Calculated properties

wurtzite ZnSe, (101̄0)-plane biaxial strain: -3%
functional: r²SCAN
ε(0): 8.9
measured: unstrained ZnSe (phase not stated): static permittivity 9.1 (single crystal, low frequency, cubic)

Na₅PS (space group P4/mmm, No. 123)
functional: GGA-PBEsol
Voigt–Reuss–Hill shear modulus: 19.47 GPa
Hill Young's modulus EH: 47.62 GPa
elastic stiffness c11: 61.20 GPa
elastic stiffness c12: 6.57 GPa
elastic stiffness c13: 19.83 GPa

InAl2AsP2 (space group P3m1)
functional: PBE0
cell volume per atom: 22.9 Å³/atom

Sr₂OI₂ (space group Ibam, No. 72), (100)-plane biaxial strain: +1%
functional: r²SCAN
first-shell O bond distance (max.): 2.385 Å
ε⊥ (normal to the (100) plane): -1.589 %